Calculated properties

r2SCAN meta-GGA predicts that the (0001) surface plane of V$_{7}$W (R$\bar{3}$m) has a work function Φ of 3.7 eV. r2SCAN meta-GGA predicts that the (1 0 0) surface plane of gamma-Ni has a work function Φ of 5.0 eV. Experiment gives the (100) surface of Ni (Fm-3m) a work function of 5.3 eV ((100) face, clean metal, UV photoelectron spectroscopy). r2SCAN meta-GGA gives the (1 1 1) surface plane of Rh$_{2}$CoSn (I4/mmm) a work function Φ of 4.3 eV. r2SCAN meta-GGA gives the (0 1 0) surface plane of TiTa$_{2}$O$_{6}$ (C2/m) a work function Φ of 3.7 eV.